Calculations on rhombohedral MnS2Te in R-3m, No. 166 (+1% (0001) biaxial strain) with PBEsol yield a DOS within ~0.2 eV of EF of 0.734 states/eV per atom, an average vF of 3.701 10⁵ m/s, a degree of spin polarisation around EF of -40.56 %, a max. atomic spin moment ms of 2.091 μB, a uniaxial magnetocrystalline anisotropy constant Ku (positive for easy axis) of -1.133 MJ/m³ and a local orbital moment on the most magnetic species of 0.010 μB.
With HSE06, we obtain for Y2P in P4/nmm a DOS within ~0.2 eV of EF of 0.532 states/eV per atom, a Voigt–Reuss–Hill shear modulus of 55.88 GPa, a Young's modulus (Voigt–Reuss–Hill average) of 135.3 GPa, an elastic constant C11 of 136.4 GPa, an elastic constant C12 of 45.78 GPa and an elastic constant C13 of 36.73 GPa.
Calculations on tetragonal CaCu2Sn2 in P4/nmm, No. 129 with r2SCAN-L yield a DOS within ~0.2 eV of EF of 0.408 states/eV per atom and a relative energy vs. the C2/m polymorph of 31.07 meV per atom.
With r2SCAN-L, we obtain for tetragonal La4Se3Sn in I4/mmm, No. 139 (-0.75% [110] uniaxial strain) a DOS within ~0.2 eV of EF of 0.459 states/eV per atom.